Calculated properties

Q: What does r²SCAN give for LiNb2Ru3 (P-3m1, No. 164)?
A: The average volume per atom is 15 A^3/atom.

Task: estimate the r²SCAN result for Y5Ni2Al3 (Cmcm).
Answer: average volume per atom 23 A^3/atom

Task: estimate the r²SCAN result for wurtzite ZnO (P63mc).
Answer: E_form -1.6 eV per atom
Experiment gives it a formation enthalpy of -83.2 kcal/mol (wurtzite).

Q: What does HSEsol give for AsGePZn (I2_12_12_1, No. 24)?
A: The E_form is -0.2 eV per atom.

Task: estimate the r²SCAN result for CaNi3Zn2 (P6/mmm, No. 191).
Answer: r2SCAN resistivity of a square wire of width 8 nm at 300 K, including any spin-orbit correction 9.5 micro-ohm cm, Drude relaxation time at 300 K 18.5 fs, phonon-limited resistivity at 77 K from the Ziman formula (r2SCAN, including any spin-orbit correction) 1.83 micro-ohm cm, plasma energy ħω_p (r2SCAN) 4.85 eV, phonon-limited TCR at 300 K (r2SCAN, including any SOC correction) 0.359 % per K and r2SCAN electrical resistivity anisotropy ratio (max/min, including any SOC correction) 4.88

Task: estimate the HSE06 result for Ca2LaO6Ru (Pc, No. 7).
Answer: computed band-gap energy 2.9 eV

Q: What does HSE06 give for Ca2HgO3 (R-3m, No. 166)?
A: The computed lowest direct bandgap is 4.02 eV, the density is 5.69 g/cc and the energy above the convex hull of competing phases is 14 meV atom⁻¹.

Q: What does r²SCAN give for BSb3Zr5 (P6_3/mcm, No. 193)?
A: The G is 81 GPa and the modulus of elasticity in tension is 200 GPa.

Q: What does Boltzmann equation in r²SCAN give for GaLa3O6 (Cmc2_1, No. 36)?
A: The relative coherence contribution to the lattice thermal conductivity at 300 K (BTE, r2SCAN) is 11.48 %, the r2SCAN Boltzmann-transport lattice thermal conductivity anisotropy (highest/lowest direction) at 300 K is 1.65, the minimum over directions of the lattice thermal conductivity κl at 300 K from r2SCAN Boltzmann transport is 2.54 W/m-K, the mean phonon Γ/ω at 300 K (r2SCAN BTE) is 2.58 % and the average lattice thermal conductivity at 300 K (r2SCAN) is 3.2 W/m-K.

Task: estimate the r²SCAN result for Zr2Co2Pb (P4/mbm).
Answer: density 9.40 g/cc, energy above the convex hull of competing phases 37 meV atom⁻¹, cohesive energy per atom 4.97 eV per atom and Fermi-level density of states 0.27 per eV per atom

Q: What does r²SCAN give for Co2GeTb2 (Cmmm, No. 65) (remark: 4f moments left out)?
A: The magnetic moment per atom is 0.0 μB per atom.

Task: estimate the r²SCAN result for oP10-B4Cr.
Answer: E_form -0.3 eV per atom